Computed values

optB88-vdW//r2SCAN+rVV10 predicts that dicarbonyl(cyclopentadienyl)(ethyl)ruthenium adsorbed on a full inhibitor layer of (dimethylamino)trimethylsilane (bound by SiMe3(NMe2) + H* → SiC3H9* + C2H7N; 2.8 per nm²) on amorphous SiO2 with 4.1×10¹⁴ OH/cm² (1.45 nm² supercell) (remark: not checked against measurements; one patch of a glass that a learned potential made; the slab has a lower form) has an adsorption energy for molecular (undissociated) adsorption, negative if favourable of -0.84 eV.

r2SCAN+rVV10 predicts that bis(diethylamino)silane adsorbed on a full inhibitor layer of butanethiol (bound by BuSH → C4H9S* + ½ H2; 5.9 per nm²), less one molecule per cell, on clean (110) surface of molybdenum (1.54 nm² supercell) (remark: not checked against measurements) has an adsorption energy for molecular (undissociated) adsorption, negative if favourable of -0.47 eV.

r2SCAN+rVV10 predicts that methoxo(methyl)bis(methylcyclopentadienyl)hafnium adsorbed on a full inhibitor layer of butylphosphonic acid (bound by BuPO3H2 + OH* → PC4H10O3* + H2O; 3.3 per nm²) on amorphous HfO2 with 6.7×10¹⁴ OH/cm² (1.19 nm² supercell) (remark: not checked against measurements; one patch of a glass that a learned potential made) has an adsorption energy for molecular (undissociated) adsorption, negative if favourable of -0.91 eV.

rev-vdW-DF2//r2SCAN+rVV10 gives tricarbonyl(trimethylenemethane)ruthenium adsorbed on a full inhibitor layer of trimethoxy(propyl)silane (bound by Si(nPr)(OMe)3 → SiC5H13O2* + CH3O*; 1.7 per nm²), less one molecule per cell, on bare TiN(100) (1.78 nm² cell) (remark: not checked against measurements) an adsorption energy for molecular (undissociated) adsorption, negative if favourable of -1.16 eV.

ωB97M-V//r2SCAN+rVV10 predicts that (cyclopentadienyl)tris(dimethylamido)hafnium adsorbed on a full inhibitor layer of CF3COOH (bound by CF3COOH + NH2* → C2O2F3* + NH3; 3.4 per nm²) on amorphous Si3N4 with 4.3 NH2 and 4.3 NH per nm² (1.16 nm² cell) (remark: not checked against measurements; one patch of a glass that a learned potential made; the slab has a lower form) has an adsorption energy for molecular (undissociated) adsorption, negative if favourable of -0.90 eV.

r2SCAN+rVV10 gives tricarbonyl(trimethylenemethane)ruthenium adsorbed on a full inhibitor layer of acetylacetone (enol) (bound by Hacac + OH* → C5H7O2* + H2O; 3.1 per nm²), less one molecule per cell, on amorphous Ta2O5 with 4.7 OH per nm² (1.27 nm² cell) (remark: not checked against measurements; one patch of a glass that a learned potential made; the slab has a lower form) an adsorption energy for molecular (undissociated) adsorption, negative if favourable of -0.87 eV.

r2SCAN+rVV10 gives tetrakis(dimethylamido)hafnium adsorbed on a full inhibitor layer of pivalic acid (bound by tBuCOOH → C5H9O2* + ½ H2; 3.8 per nm²) on bare Ru(0001) (1.57 nm² cell) (remark: not checked against measurements) an adsorption energy for molecular (undissociated) adsorption, negative if favourable of -0.68 eV.

RPBE//r2SCAN+rVV10 predicts that H2 adsorbed on clean (111) surface of copper (0.88 nm² supercell) (remark: not checked against measurements) has an adsorption energy for molecular (undissociated) adsorption, negative if favourable of 0.02 eV.

rev-vdW-DF2//r2SCAN+rVV10 gives HfCl4 adsorbed on a full inhibitor layer of butylphosphonic acid (bound by BuPO3H2 + OH* → PC4H10O3* + H2O; 3.4 per nm²), less one molecule per cell, on amorphous MoO3 with 4.1 OH per nm² (a model of molybdenum's native oxide) (1.46 nm² cell) (remark: not checked against measurements; includes a rearrangement of the surface; one patch of a glass that a learned potential made; the reference layer relaxed to a lower form) an adsorption energy for molecular (undissociated) adsorption, negative if favourable of -0.98 eV.

rev-vdW-DF2//r2SCAN+rVV10 gives MoCl5 adsorbed on a full inhibitor layer of (dimethylamino)trimethylsilane (bound by SiMe3(NMe2) → SiC4H12N* + CH3*; 0.9 per nm²) on clean amorphous Al2O3 (1.11 nm² supercell) (remark: not checked against measurements; includes a rearrangement of the surface; one patch of a glass that a learned potential made) an adsorption energy for molecular (undissociated) adsorption, negative if favourable of -1.28 eV.

ωB97M-V//r2SCAN+rVV10 gives H2O adsorbed on a full inhibitor layer of aniline (bound by aniline + OH* → C6H6N* + H2O; 2.3 per nm²) on hydroxylated monoclinic ZrO2(-111), with 4.5 bridging OH per nm² (1.33 nm² cell) (remark: r2SCAN+rVV10 missed its lab check on layers' densities and losses) an adsorption energy for molecular (undissociated) adsorption, negative if favourable of -0.96 eV.

rev-vdW-DF2//r2SCAN+rVV10 gives bis(ethylcyclopentadienyl)ruthenium adsorbed on a full inhibitor layer of bis(dimethylamino)dimethylsilane (bound by SiMe2(NMe2)2 + H* → SiC4H12N* + C2H7N; 1.4 per nm²), less one molecule per cell, on Cu2O(100) model of the Cu native oxide, with 5.6 bridging OH sites per nm² (1.43 nm² supercell) (remark: not checked against measurements) an adsorption energy for molecular (undissociated) adsorption, negative if favourable of -1.05 eV.

r2SCAN+rVV10 gives H2O adsorbed on a full inhibitor layer of trimethoxy(propyl)silane (bound by Si(nPr)(OMe)3 → SiC5H13O2* + CH2O* + ½ H2; 2.0 per nm²) on bare W(110) (1.48 nm² cell) (remark: this method missed its lab check on layers' densities and losses; the reference surface relaxed to a lower form) an adsorption energy for molecular (undissociated) adsorption, negative if favourable of -0.41 eV.